Simulation summary

DFT-r2SCAN gives a C interstitial defect (C_i) in tetragonal RuO2 (P4_2/mnm, No. 136) (other low-lying C configuration, 3 O nearest neighbours, Ru atoms displaced from ideal positions, 1.12 Å to nearest ideal Ru site) (remark: run without spin, though r2SCAN would give the crystal moments) a C vibrational energy ħω (lowest of three modes, frozen host lattice) of 85 meV, a ħω_2 of C in the frozen host (ω_1 ≤ ω_2 ≤ ω_3) of 145 meV and a vibrational quantum hν of C in a rigid host (stiffest of three modes) of 147 meV.